Simulation summary

[r2SCAN+U] Ca2MnGaO5 (Pnma), at 300 K: lattice thermal conductivity (a) = 4.1 W/(m K), lattice thermal conductivity (b) = 3.3 W/(m K), lattice thermal conductivity (c) = 4.1 W/(m K)
[r2SCAN meta-GGA] SmVO4 (I41/a), at 300 K: lattice thermal conductivity = 6.7 W/(m K), isotopically pure lattice thermal conductivity = 6.8 W/(m K), lattice thermal conductivity in 100 nm grains = 4.6 W/(m K), lattice thermal diffusivity = 2.7 mm²/s, isochoric heat capacity = 2.49 MJ/(m³ K), heat capacity weighted anharmonic linewidth percent of frequency = 1.6
[r2SCAN meta-GGA] Ba3ScRhO6 (R-3c), at 600 K: lattice thermal conductivity (a) = 2.3 W/(m K), lattice thermal conductivity (b) = 2.3 W/(m K), lattice thermal conductivity (c) = 4.7 W/(m K)
[r2SCAN+U] ZnNiF6 (R-3), at 300 K: lattice thermal conductivity (a) = 5.7 W/(m K), lattice thermal conductivity (b) = 5.7 W/(m K), lattice thermal conductivity (c) = 8.0 W/(m K)
[r2SCAN+U] vanadium(III) oxyfluoride (P21), at 300 K: lattice thermal conductivity (a) = 11 W/(m K), lattice thermal conductivity (b) = 12 W/(m K), lattice thermal conductivity (c) = 17 W/(m K)
[r2SCAN meta-GGA] Ce4O4S3 (Pbam), at 600 K: lattice thermal conductivity = 1.1 W/(m K), isotopically pure lattice thermal conductivity = 1.1 W/(m K), lattice thermal conductivity in 100 nm grains = 0.98 W/(m K), lattice thermal diffusivity = 0.49 mm²/s, isochoric heat capacity = 2.21 MJ/(m³ K), heat capacity weighted anharmonic linewidth percent of frequency = 7.0
[r2SCAN meta-GGA] half-Heusler TaRhSn, at 600 K: lattice thermal conductivity = 9.2 W/(m K), isotopically pure lattice thermal conductivity = 9.3 W/(m K), lattice thermal conductivity in 100 nm grains = 6.1 W/(m K), lattice thermal diffusivity = 4.4 mm²/s, isochoric heat capacity = 2.10 MJ/(m³ K), heat capacity weighted anharmonic linewidth percent of frequency = 1.2
[r2SCAN+U] 3R-silver chromite, at 600 K: lattice thermal conductivity (a) = 24 W/(m K), lattice thermal conductivity (b) = 24 W/(m K), lattice thermal conductivity (c) = 17 W/(m K)
[r2SCAN meta-GGA] Cu3MnSe2S2 (Cmm2), at 300 K: lattice thermal conductivity = 5.1 W/(m K), isotopically pure lattice thermal conductivity = 5.1 W/(m K), lattice thermal conductivity in 100 nm grains = 2.5 W/(m K), lattice thermal diffusivity = 2.7 mm²/s, isochoric heat capacity = 1.84 MJ/(m³ K), heat capacity weighted anharmonic linewidth percent of frequency = 2.5
[r2SCAN meta-GGA] ordered Sr0.5Ca0.5GaN (P4mm), at 300 K (remark: metallic, and in good metals electrons carry most of the heat; the lattice part leaves out scattering by electrons, so may be too high): lattice thermal conductivity (a) = 3.1 W/(m K), lattice thermal conductivity (b) = 3.1 W/(m K), lattice thermal conductivity (c) = 1.7 W/(m K)
[r2SCAN meta-GGA] ErSF (P4/nmm), at 600 K: lattice thermal conductivity = 2.5 W/(m K), isotopically pure lattice thermal conductivity = 2.5 W/(m K), lattice thermal conductivity in 100 nm grains = 2.1 W/(m K), lattice thermal diffusivity = 0.95 mm²/s, isochoric heat capacity = 2.58 MJ/(m³ K), heat capacity weighted anharmonic linewidth percent of frequency = 5.8
[r2SCAN meta-GGA] BiPdSbO6 (P-31c), at 600 K: lattice thermal conductivity (a) = 4.0 W/(m K), lattice thermal conductivity (b) = 4.0 W/(m K), lattice thermal conductivity (c) = 2.9 W/(m K)